Hg2Zn6SeS7 (space group Cm), close pair; HSE06; unit-cell parameter a 12.94 Å; b-axis lattice constant 15.70 Å; cell length c 9.409 Å; minimum Se–Se separation 3.899 Å
NiRu2Ba3O9 (space group P-3m1, no. 164); GGA-PBEsol (remark: not the ground state; doubtful); average DOS within approximately ±0.4 eV of the Fermi level 0.479 states/eV per atom